GW (G0W0 from PBE) predicts that zinc-blende GaP (F-43m) has a theoretical smallest direct gap of 2.674 eV. Experiment gives GaP (F-43m) a smallest direct gap of 2.78 eV (zincblende, 300 K).